First-principles data

Task: estimate the PBEsol result for a (101) slab of Au4 Cu1 (No. 139) (11.3-Å-thick slab).
Answer: work function 5.06 eV

Task: estimate the PBEsol result for a (010) slab of C4 Mo2 Ti1 Zr1 (No. 12) (6.2-Å-thick slab).
Answer: work function 3.89 eV

Q: What does r²SCAN+rVV10 give for a (010) slab of Bi1 Ca2 Mn1 O6 (No. 12) (8.3-Å-thick slab) (remark: not the ground state)?
A: The work function is 4.96 eV.

Task: estimate the PBEsol result for the (11-20) surface of CoNi5 (P-6m2) (7.3 Å film).
Answer: work function 4.58 eV

Q: What does HSEsol+SOC give for the (110) surface of AuInSn (F-43m) (11.7 Å film)?
A: The work function is 4.44 eV.

Task: estimate the PBEsol result for a (100) slab of Cu1 Eu1 Ga3 (No. 107) (8.4-Å-thick slab) (remark: not the ground state).
Answer: work function 3.90 eV

Task: estimate the WC result for a (100) slab of Mo3 Ti2 (No. 12) (6.3-Å-thick slab).
Answer: work function 3.41 eV

Task: estimate the PBEsol result for the (110) surface of Mg5Rh4In (P4/mmm) (4.4 Å film).
Answer: work function 3.77 eV